DFT results

a Ge dangling bond (backed by two Si and one Ge) with N in place of the Ge near the interface of SiO2 on relaxed Si0.5Ge0.5(001), 0.9 Å into the Si0.5Ge0.5 from interface 1 by hybrid DFT (HSE06) (remark: one site in one model; one charge is only metastable; this method missed its lab check) => E(0/-1) − E_V, with E_V of Si0.5Ge0.5 1.10 eV, E(0/-2) − E_V, with E_V of Si0.5Ge0.5 1.05 eV, E(-1/-2) − E_V, with E_V of Si0.5Ge0.5 1.01 eV